According to rev-vdW-DF2 with spin-orbit coupling, a bilayer of PtSSe (Se-Pt-S from the bottom) on PtSSe (S-Pt-Se from the bottom) in AbC AbC stacking (site order: bottom to top, uppercase = anion) (remark: not checked against measurements) has a valence band maximum relative to the vacuum above (at 0.24 of the way from Γ to K) of -6.061 eV, a share of the valence band maximum on layer 1 from the bottom of 50 %, a share of the valence band maximum on layer 2 from the bottom of 50 %, a conduction band minimum relative to the vacuum above (at 0.52 of the way from Γ to M) of -5.269 eV, a share of the conduction band minimum on layer 1 from the bottom of 50 % and a share of the conduction band minimum on layer 2 from the bottom of 50 %.